DFT results

Sr2RuCuO6 in I4/m, #87, (100)-oriented surface, 5.2-Å-thick slab by PBEsol → γ_surf 0.64 J/m²
CaBi, (10-10)-oriented slab, thickness ≈ 13 Å by rVV10 (remark: doubtful) → work function 2.98 eV
Ta3Al2C in P4132, F substituting for C, 1 in 4 by r²SCAN → cell parameter a 7.078 Å, average nearest-neighbor distance at the 6-coordinate dopant site 2.309 Å, relative variation of the volume per atom 0.805 %
Ca3PdNi in P21/m, #11 by r²SCAN → volume 25.0 Å³ per atom